{"formula": "intermetallic SrPdAg4", "sg": "P-6m2, hexagonal", "case": "-2% isotropic strain within the (10-10) plane", "xc": "PBEsol", "min. optical phonon freq. at Γ (imag. as negative) [1/cm]": 55.85}
{"formula": "HCl phase III", "case": "under 1 GPa pressure", "xc": "HSE06+D3", "min. optical phonon freq. at Γ (imag. as negative) [1/cm]": 68.37}